crystal	system	functional	remark	segregation energy from a substitutional site in bulk Mo (negative if bound) [eV]
Cu impurity at the bcc Mo Σ7 (321)[-111] symmetric tilt GB	most stable interstitial site, one solute atom per 0.93 nm²	r²SCAN	this method missed its lab check	-0.15